Computed values

Within rev-vdW-DF2, the reaction Ru(cymene)(chd)* → Ru(cyclo[C(C(CH3)2)CHCHC(CH3)CHCH])(chd)* + H* on Ru(0001) precovered with 10.1 H per nm² (1.59 nm² cell, chd: 1,3-cyclohexadiene, cymene: p-cymene) (remark: this method missed its lab check on clean surfaces' barriers; the search may have missed a lower arrangement of the layer; any barrier to entering the layer is left out) is found to have an energy of the activated complex relative to the reactant in the gas phase of -1.09 eV.
the reaction MoCl4* → MoCl3* + Cl* on Mo(110) precovered with 10.7 O per nm² (1.12 nm² cell) was studied in RPBE//rev-vdW-DF2 (remark: the layer has a lower arrangement that the search missed), where its energy of the activated complex relative to the reactant in the gas phase equals -0.32 eV and its change in apparent activation energy relative to the clean surface, both measured from the gas phase equals 3.12 eV.
Within RPBE//rev-vdW-DF2, the elementary step SiBr₂I₂* → SiBrI₂* + Br* on the Si-terminated (210) surface of TiSi (cell with b < c < a) (remark: an earlier saddle may be higher; it probably has a faster way to split; the saddle is mainly another motion than the bond's breaking) is found to have an energy of the activated complex relative to the reactant in the gas phase of -0.53 eV.
the surface dissociation step SiI₄* + * → SiI₃* + I* on Co/Si-terminated CoSi(100) was studied in r²SCAN+rVV10//rev-vdW-DF2 (remark: the same calculation in rev-vdW-DF2 missed its lab check; the slab's lower magnetic state isn't used; further bonds break past the saddle), where its energy of the activated complex relative to the reactant in the gas phase equals -3.51 eV.
Within RPBE//rev-vdW-DF2, the reaction AlH(CH3)2* → AlH(CH3)* + CH3* on Al-terminated θ-CuAl2(001) precovered with 6.8 CH3 per nm² (1.46 nm² cell) (remark: the saddle has no imaginary mode on a rigid slab; the surface itself rearranges; the layer rearranges into a higher form than its reference, and a lower one may exist) is found to have an energy of the activated complex relative to the reactant in the gas phase of 1.20 eV and a change in apparent activation energy relative to the clean surface, both measured from the gas phase of 1.89 eV.
the reaction N2* → 2 N* on Si-terminated tetragonal MoSi2(112) precovered with 16.9 Si per nm² (periodic surface cell of 1.24 square nanometres) was studied in optB88-vdW//rev-vdW-DF2 (remark: the same calculation in rev-vdW-DF2 missed its lab check on clean surfaces' barriers; the layer has a lower arrangement that the search missed; the surface itself rearranges; counts from the reactant's rearranged layer), where its energy of the activated complex relative to the reactant in the gas phase equals 0.36 eV and its change in apparent activation energy relative to the clean surface, both measured from the gas phase equals -0.53 eV.
the formation of OH* and H* from H₂O* on the Al/Ni-terminated NiAl(110) slab with O preadsorbed at an areal density of 10.7 nm⁻² (periodic surface cell of 0.94 square nanometres) was studied in RPBE//rev-vdW-DF2 (remark: the barrier may be too high, as the path starts above the reactants' lowest state; the surface itself rearranges; any barrier to entering the layer is left out), where its energy of the activated complex relative to the reactant in the gas phase equals 0.46 eV.
Within rev-vdW-DF2, the reaction Rh(C2H4)2(Cp)* → Rh(cyclo[CCHCHCHCH])(C2H4)2* + H* on Rh(111) precovered with 3.8 NH per nm² (periodic surface cell of 1.57 square nanometres) (remark: this method missed its lab check on clean surfaces' barriers; any barrier to entering the layer is left out) is found to have an energy of the activated complex relative to the reactant in the gas phase of -0.32 eV.
the reaction Ti(N(CH3)2)2Cl2* → Ti(N(CH3)2)2Cl* + Cl* on Si-terminated C54-TiSi2(111) was studied in RPBE//rev-vdW-DF2, where its energy of the activated complex relative to the reactant in the gas phase equals 1.08 eV.
the reaction CH3Cl* → CH3* + Cl* on Sc/Si-terminated ScSi(010) (axes c < a < b) was studied in RPBE//rev-vdW-DF2, where its energy of the activated complex relative to the reactant in the gas phase equals 0.08 eV.
Within RPBE//rev-vdW-DF2, C₂H₂* → 2 CH* on B-precovered Ir(111) (23.3 B/nm²) (periodic surface cell of 1.03 square nanometres) (remark: the saddle has no imaginary mode on a rigid slab; the surface itself rearranges; the layer rearranges into a higher form than its reference, and a lower one may exist; the search may have missed a lower arrangement of the layer) is found to have an energy of the activated complex relative to the reactant in the gas phase of -1.87 eV.
Within optB88-vdW//rev-vdW-DF2, the reaction SiBr3I* → SiBr2I* + Br* on Si-terminated tetragonal WSi2(112) (remark: the same calculation in rev-vdW-DF2 missed its lab check; the barrier may be far too high, as the path may not begin at the reactant's lowest pose; the saddle is mainly another motion than the bond's breaking) is found to have an energy of the activated complex relative to the reactant in the gas phase of -0.52 eV.